Within r2SCAN meta-GGA, intermetallic TiNi4Ga3 (P4/mmm, tetragonal) is found to have an electrons per atom (filled shells, Ti 3d) of 2.9, a band centre from the Fermi level (filled shells, Ti 3d) of -2.62 eV, an electrons per atom (filled shells, Ni 3d) of 8.9, a band centre from the Fermi level (filled shells, Ni 3d) of -2.30 eV, an electrons per atom (filled shells, Ga 4s) of 1.1 and a band centre from the Fermi level (filled shells, Ga 4s) of -7.70 eV.
Within r2SCAN meta-GGA, KFeCrS3 (P21/m) is found to have an electrons per atom (filled shells, S 3p) of 4.8 and a band centre from the Fermi level (filled shells, S 3p) of -3.58 eV.
Within r2SCAN meta-GGA, Ge1 In2 Pt2 Rh1 Y3 (Amm2, orthorhombic) is found to have an electrons per atom (filled shells, Ge 4p) of 2.9 and a band centre from the Fermi level (filled shells, Ge 4p) of -3.14 eV.
As1 Cu3 Se4 (Pmn2_1, orthorhombic) was studied in r2SCAN meta-GGA, where its electrons per atom (filled shells, Cu 3d) equals 9.7, its band centre from the Fermi level (filled shells, Cu 3d) equals -2.42 eV, its electrons per atom (filled shells, As 4s) equals 1.7, its band centre from the Fermi level (filled shells, As 4s) equals -12.64 eV, its electrons per atom (filled shells, As 4p) equals 2.9 and its electrons per atom (filled shells, Se 4p) equals 4.6.
Within r2SCAN meta-GGA, intermetallic PdCu2Au (Fm-3m, cubic) is found to have an electrons per atom (filled shells, Pd 4d) of 9.5, a band centre from the Fermi level (filled shells, Pd 4d) of -2.76 eV, an electrons per atom (filled shells, Cu 3d) of 9.8, a band centre from the Fermi level (filled shells, Cu 3d) of -2.37 eV, an electrons per atom (filled shells, Au 5d) of 9.7 and a band centre from the Fermi level (filled shells, Au 5d) of -4.87 eV.
sodium cerium neptunium nitride (Na2CeNpN4) (P2/m, monoclinic) was studied in r2SCAN meta-GGA, where its electrons per atom (filled shells, Ce 5d) equals 1.7, its band centre from the valence band top (filled shells, Ce 5d) equals -2.62 eV, its electrons per atom (filled shells, Ce 4f) equals 1.0, its band centre from the valence band top (filled shells, Ce 4f) equals -1.22 eV, its electrons per atom (filled shells, Np 6d) equals 1.9 and its band centre from the valence band top (filled shells, Np 6d) equals -2.84 eV.
Within r2SCAN meta-GGA, Ga1 La2 O7 Sb1 (Imma, orthorhombic) is found to have an electrons per atom (filled shells, La 5d) of 1.1, a band centre from the valence band top (filled shells, La 5d) of -2.66 eV, an electrons per atom (filled shells, La 4f) of 0.2, a band centre from the valence band top (filled shells, La 4f) of -1.82 eV, an electrons per atom (filled shells, Ga 4s) of 0.6 and a band centre from the valence band top (filled shells, Ga 4s) of -5.16 eV.
C13H18N6O (P-1, triclinic) was studied in r2SCAN+rVV10, where its electrons per atom (filled shells, C 2p) equals 2.7, its band centre from the valence band top (filled shells, C 2p) equals -5.42 eV, its electrons per atom (filled shells, H 1s) equals 0.7, its band centre from the valence band top (filled shells, H 1s) equals -5.76 eV, its electrons per atom (filled shells, O 2p) equals 4.8 and its band centre from the valence band top (filled shells, O 2p) equals -3.56 eV.